Computed values

Task: estimate the HSE06 result for the silicon–carbon complex (Si_Hf–C_O) in monoclinic HfO2 (P21/c) (charge -1, spin 1/2, on the O site with 4 Hf at a mean 2.20 Å, about C1 symmetry, nucleus: Hf with 6 O at 2.05 to 2.30 Å and 1 C at 2.51 Å, 2.51 Å from the atom with the most spin) (remark: this charge is never the stable one; the isotropic part lacks core polarization).
Answer: isotropic hyperfine coupling constant of ¹⁷⁷Hf 21.7 MHz and axial part (A∥ − A_iso)/2 of the ¹⁷⁷Hf hyperfine tensor 2.76 MHz